Simulation summary

Within r2SCAN+rVV10, YInI4 (space group C2/m) is found to have a mass per unit volume of 4.623 g/cc, a mean nearest-neighbour (NN) spacing of 3.070 Å, a unit-cell edge length a of 15.65 Å, a b of 4.428 Å, a c lattice constant of 8.503 Å and a β angle of the conventional unit cell of 119.8 degrees. Within vdW-DF-cx, Sc2S2Se (space group R-3m) is found to have an average volume per atom of 22 Å³/atom. Pb₃ZnSTeSe₂ (space group Amm2) was studied in DFT (PBEsol) (remark: doubtful: it relaxed to a cell whose proportions differ from the given one's by over 8%), where its formation energy equals -0.4 eV/atom. Cu₂VTeS₃ (space group Cm) (biaxially strained by -0.75% in the (001) plane) was studied in revTPSS, where its electronic density of states near the Fermi level (within about 0.2 eV) equals 0.564 states/eV per atom. Within DFT (r2SCAN), WPt2Ni (space group I-4m2) is found to have a bulk resistivity at room temperature of 17 uOhm cm. ReSn4 (space group Fmmm) (on the lattice of MnSn4) was studied in DFT (PBEsol), where its electronic density of states near the Fermi level (within about 0.4 eV) equals 0.494 states/eV per atom and its frequency of the highest optical mode at Γ in the computed cell equals 208.3 cm⁻¹. Within DFT (r2SCAN), L12 PtNi₃ ((110) biaxial strain, ε∥ = +2%, ε⊥ = 0) (remark: without LO-TO splitting) is found to have a highest phonon wavenumber at q = 0 (without LO–TO splitting) of 251 cm⁻¹. Within HSE06+D3(BJ), TiSTe (space group R3̄m) (remark: without LO-TO splitting) is found to have a highest phonon wavenumber at q = 0 (without LO–TO splitting) of 385 cm⁻¹.